At the a mean-field microkinetic model on r²SCAN+rVV10//rev-vdW-DF2 (worse than guessing on published processes) level, thermal ALD of RuAl on Al-terminated RuAl(100) using Ru$_{3}$(CO)$_{12}$ followed by Al(N(CH$_{3}$)$_{2}$)3 and then H$_{2}$ (doses: 10 Pa for 2 s then 100 Pa for 10 s then 100 Pa for 10 s, with 5 s purges) (remark: this model missed its lab check; growth from the precursor alone may be false; the model has no sink for the precursor's carbon, so any that stays limits growth; no growth of RuAl, with solid Al2O3 favoured; that may be false, as this functional puts deposition too far uphill; the co-reactant alone keeps depositing its own metal; not yet steady) shows a net Al growth per cycle (400 °C) of 0.00 atoms/nm² and a net Ru growth per cycle (400 °C) of 0.0089 atoms/nm².

According to RPBE, one Mo atom adsorbed on two epitaxial Mo monolayers constrained to the in-plane lattice of their W(110) substrate (remark: the same calculation in r2SCAN+rVV10 missed its lab check on metal adatoms; the added element's arrangement is assumed) has an adsorption energy from the free atom (negative if bound) of -4.663 eV.

According to hybrid DFT (HSE06), a first-layer C_Si antisite with one dangling bond and three C nearest neighbors close to the SiO$_{2}$ interface on the polar surfaces of 4H-SiC (model 4) (0.9 Å into the 4H-SiC from interface 1, the Si face, (0001), of 4H-SiC against SiO2, total charge 0, reaction: C-H + H2O → C-OH + H2) (remark: one path at one site in one model; not checked against measurements) has a forward barrier of 4.83 eV.

At the ωB97X-D3(BJ) level, the vapor-phase conversion of MoO$_{2}$Br$_{2}$ and CO to MoOBr$_{2}$ and CO$_{2}$ via oxygen transfer shows a reaction entropy at 298 K and 1 bar of 15.0 J/(mol K) and a zero-point contribution to the reaction enthalpy of 6.5 kJ/mol.

At the ωB97M-V//PBE0-D3(BJ) level, the gas-phase reaction Ir(C5Me5)(CO)2 + H2 → IrH(CO)2 + C5Me5H (remark: not checked against measurements; the saddle lies below the separated products; oxidative addition wasn't searched) shows an activation enthalpy at 298 K (one step, from separated reactants) of 166.5 kJ/mol, a Gibbs energy of activation at 298 K and 1 bar (one step, from separated reactants) of 198 kJ/mol, a Gibbs energy of activation at 500 K and 1 bar (one step, from separated reactants) of 223 kJ/mol and a Gibbs energy of activation at 700 K and 1 bar (one step, from separated reactants) of 249 kJ/mol.

According to ωB97X-D3(BJ), gaseous Sr(OH)2⁻ (doublet, anion of: dihydroxostrontium) has a Sr-O distance (center to ligand) of 2.216 Å and a O-Sr-O angle of 122 degrees.

At the r²SCAN+rVV10 level, the ligand transfer F* + HBr → Br* + HF, which hands Br to a top Zn atom (originally bonded to 5 F) on ZnF$_{2}$(110) facet (1.65 nm² surface cell) shows a length of the new Br-Zn bond in the product of 2.65 Å.

According to rev-vdW-DF2, the reaction Ru(CH2CHCH2)2(cod)(g) + 7 N2H4(g) → Ru(s) + 14 HCN(g) + 18 H2(g) (cod: 1,5-cyclooctadiene) (remark: this method missed its lab check, putting depositions too far uphill) has an electronic reaction energy of 17.08 eV, a reaction free energy with each gas at 1 bar (200 °C) of -4.11 eV, a reaction free energy with each gas at 1 bar (300 °C) of -7.52 eV and a reaction free energy with each gas at 1 bar (400 °C) of -10.98 eV.

According to hybrid DFT (HSE06), an O vacancy with 2 N in place of 2 O beside it near the interface of amorphous SiO2 on amorphous InGaZnO4 (1.3 Å into the amorphous InGaZnO4 from interface 1) (remark: one site in one model) has a net spin moment (charge state +4) of 2 μB and a largest Hirshfeld spin of one atom, on N (charge state +4) of 0.76 μB.

According to hybrid DFT (HSE06), a hydrogen interstitial (H$_{\mathrm{i}}$) in B1 MgO (at the lowest point of the migration energy curve) (remark: not checked against measurements) has an isotropic principal value of the elastic dipole (positive if it expands the crystal) (charge -1, Fermi level at the valence band top) of 11.8 eV.

At the ωB97M-V//r²SCAN+rVV10 level, HF adsorbed on Si(111), with one Cl on each top Si atom (coverage 0.87 per nm², intact) (remark: not checked against measurements) shows an adsorption energy (negative if bound) of -0.14 eV.

According to hybrid DFT (HSE06), a molybdenum dopant on a zirconium site (Mo$_{\mathrm{Zr}}$) in lead zirconium titanium oxide (Pb$_{2}$ZrTiO$_{6}$) (No. 160) has a zero phonon line (hole capture at charge +1) of 2.28 eV, a relaxation energy (hole capture at charge +1) of 1.12 eV, a mean phonon energy (hole capture at charge +1) of 68 meV, a classical barrier to nonradiative capture (hole capture at charge +1) of 0.29 eV, an emission peak if radiative (hole capture at charge +1) of 1.15 eV and an emission width at 300 K (hole capture at charge +1) of 0.70 eV.

According to DFT (r2SCAN), InAs (F-43m) at a substitutional Zn doping level of 5.6×10²⁰ cm⁻³ (In-site dopant fraction x = 3.12%) (periodically arranged neutral impurities, cell dimensions from r2SCAN+rVV10 for the undoped crystal, no spin-orbit interaction) (remark: not checked against measurements) has a number of free holes per dopant of 1.

According to DFT (r2SCAN), Zn-site-doped ZnO (P63mc, [Nb]/([Nb]+[Zn]) = 2.78%, N_Nb = 1.2×10²¹ cm⁻³) (periodic array of neutral dopants, at the undoped r2SCAN lattice, site symmetry m) (remark: not checked against measurements; another form is close in energy, and other methods may prefer it) has a mean linear lattice strain if the cell were freed of 0.367 %, a lattice strain along c if the cell were freed of -0.178 %, a lattice strain perpendicular to c if the cell were freed of 0.639 %, a linear lattice strain per dopant density of 3.12 Å³ and a calculated change in the band gap from the dopants' lattice strain alone of -0.006 eV.

According to r²SCAN+rVV10, wurtzite AlN alloyed with Mg and Zr at 8.33% and 8.33% of the cation sites, respectively ((0001) film, equibiaxial strain +1%, one SQS realization, cell contents Al$_{40}$Mg$_{4}$Zr$_{4}$N$_{48}$) has an effective coordination number of Al of 4.0, a mean bond length of Al of 1.905 Å, an effective coordination number of Mg of 4.0, a mean bond length of Mg of 2.067 Å, an effective coordination number of Zr of 4.0 and a mean bond length of Zr of 2.065 Å.

At the DFT (PBEsol) level, Ir (Fm-3m) shows a volume of 14.1 Å³/atom.

According to PBE0-D3(BJ) on r²SCAN+rVV10 geometries, one Ar atom in densified SiO$_{2}$ glass (passing through a ring of 9 Si and 9 O at one periodic cell's bottleneck, centred 1.99 Å from the nearest atom of the undisturbed structure, closest contact 2.54 Å between Ar of the gas and O of the glass) (remark: not checked against measurements; the glass is a bond-switching model) has a barrier to permeation (highest point of the easiest path through the glass, relative to the free gas) of 2.29 eV and a barrier to diffusion (highest point of the easiest path through the glass, relative to the lowest site) of 2.16 eV.

According to RPBE//rev-vdW-DF2, the reaction CH2C(O)CHC(C)O* + O* → CHC(O)CHC(C)O* + OH* on Mo(111) has an activation barrier from the separately adsorbed reactants of 1.46 eV.

According to ωB97X-D3(BJ), gaseous MgCl(OSiMe3)⁺ (doublet, cation of: chloro(trimethylsiloxo)magnesium) has a zero-point energy of 3.124 eV.

According to r²SCAN + Boltzmann transport with a constant mean free path, Sc2Ir (Fd-3m) (r2SCAN structure) (remark: this method missed its lab check) has an ordinary weak-field Hall coefficient at 295 K (negative if electron-like) of -6.13 ×10⁻¹⁰ m³/C.

According to RPBE-D3//r²SCAN+rVV10, SiMe4 adsorbed on amorphous Al2O3 with 7.2 OH per nm² (molecular adsorbate, areal density 0.90 nm⁻²) (remark: not checked against measurements; one small patch, and a learned potential made the glass; the surface is metastable, as it has a lower form) has an adsorption energy (negative if bound) of -0.57 eV.

According to ωB97X-D3(BJ), gaseous W(OH)⁺ (quintet, cation of: hydroxotungsten) has a W-O distance of 1.806 Å.

At the TASK on r²SCAN geometries level, SnO2 (P42/mnm) with Sb on 3.12% of the Sn sites (8.6×10²⁰ cm⁻³) (periodic array of neutral dopants, at the undoped r2SCAN lattice, no spin-orbit coupling) (remark: not checked against measurements) shows a Fermi level above the conduction band edge of 1.010 eV.

According to LAK ΔSCF on r²SCAN geometries, an O atom (neighbours Ga at 1.82 Å (which has 4 O), Zn at 1.89 Å (4 O), Zn at 2.03 Å (4 O)) in a-InGaZnO (In:Ga:Zn = 1:1:2) (undefected host, quenched structure no. 3) (remark: not checked against measurements; a learned potential made the glass) has a core-level O 1s binding-energy shift (relative to its element's mean in the defect-free film) of -0.56 eV.

According to DFT (r2SCAN), diffusion of interstitial chlorine in wurtzite BeO (No. 186) (path: the lowest for long-range travel, charge -1) (remark: a rival form or path lies close; not checked against measurements) has a migration barrier at a hydrostatic volume change of -1.5% of 2.086 eV, a migration barrier at a hydrostatic volume change of +1.5% of 2.044 eV, a migration barrier at -2% biaxial strain in the (001) plane of 2.266 eV, a migration barrier at -1% strain under uniaxial stress along [100] in the most favourable orientation of 2.014 eV and a migration barrier at +1% strain under uniaxial stress along [100] in the most favourable orientation of 1.926 eV.

At the LAK on r²SCAN geometries level, a Zn atom (bonded to 4 O; 3.70 Å from the defect) at an O vacancy (charge +2; the missing O was bonded to 2 In and 2 Zn; nearest metals Zn at 1.9 Å, Zn at 2.3 Å, In at 2.3 Å, In at 3.0 Å and Zn at 3.3 Å) in reduced-density amorphous InGaZnO$_{4}$ (ρ = 4.75 g cm⁻³) (remark: such values missed their lab check; a learned potential made the glass; the structure isn't a minimum in HSE06; includes a lasting rearrangement of the glass) shows a quadrupole coupling C_Q of ⁶⁷Zn of 24.9 MHz.

At the scalar-relativistic CCSD(T) level, an isolated pair of neutral Sr and Ru atoms (lowest electronic state found, classical scattering by the repulsive part of the potential, by centre-of-mass energy) (remark: not checked against measurements) shows a momentum-transfer cross section (at 100 eV) of 4.55 Å², a momentum-transfer cross section (at 300 eV) of 3.01 Å², a momentum-transfer cross section (at 1000 eV) of 1.71 Å² and a momentum-transfer cross section (at 3000 eV) of 0.888 Å².

At the ωB97M-V/C-PCM//B3LYP-D4 with no outer waters level, complex formation in water (C$_{4}$H$_{6}$O$_{6}$ + [MoO$_{4}$]²⁻ → [MoO$_{2}$(C$_{4}$H$_{3}$O$_{6}$)(OH)(H$_{2}$O)]²⁻) (ligand, in any protonation state: L-tartrate) (remark: not checked against measurements, and ωB97M-V/SMD's mean absolute error on binding constants is 8.1 log units) shows a log10 of the equilibrium constant at 25 °C of 15.3.

At the ωB97M-V/C-PCM//B3LYP-D4 level, aqueous Zr–N bond scission via acid hydrolysis with H$_{3}$O⁺ in a Zr(OH)$_{3}$-NHZr(OH)$_{3}$ cluster representing the oxidized surface of zirconium nitride (hydrolytic pathway, 1 M etchant, 3 added explicit waters) (remark: this method missed its lab check; the change with temperature is unreliable; rough, as its top isn't a saddle; the metal has fewer neighbors than in many solids, so may react far more easily than its film; the metal may hold too few waters; ωB97M-V's barriers on metals are below measured ones; forms with a further bridge, which can be much lower, were left out) shows a log10 of the Eyring rate per bond in s⁻¹ (80 °C, 1 mol/L of etchant) of 3.5 and a log10 of the Eyring rate per bond in s⁻¹ (160 °C, 1 mol/L of etchant) of 5.3.

According to HSE06-D3(BJ) on r²SCAN+rVV10 geometries, the SMoSe/SeMoS bilayer of Janus MoSSe in the AbA BcB configuration (stacking listed bottom to top, anions in uppercase) (remark: not checked against measurements) has an electrostatic potential step (vacuum above minus below) of -34.7 mV.

At the rev-vdW-DF2//r²SCAN+rVV10 level, hexanethiol adsorbed on a-Si$_{3}$N$_{4}$ surface bearing 4.3 NH$_{2}$ groups and 4.3 NH groups per nm² (1.16 nm² supercell) (remark: not checked against measurements; one patch of a glass that a learned potential made; the slab has a lower form) shows a molecular adsorption energy (negative if bound) of -0.80 eV.

At the PBE0-D4//rev-vdW-DF2 level, solid Zn(C8H16NS2)2 (C8H16NS2 has SMILES CCCN(C(=S)[S-])C(C)CC) (crystalline molecular solid, P21/c, 4 formula units per primitive unit cell, crystallographic disorder removed in the model) (remark: the same calculation in rev-vdW-DF2 missed its lab check on differences between like compounds; melting and decomposition are ignored; this method overstates metal-organics' vapor pressures, on average over tenfold) shows a log10 of the vapor pressure in Pa (25 °C) of -6.0, a log10 of the vapor pressure in Pa (175 °C) of 2.8, a log10 of the vapor pressure in Pa (225 °C) of 4.6, a log10 of the vapor pressure in Pa (275 °C) of 6.0 and a sublimation temperature at a vapor pressure of 1 Torr of 431 K.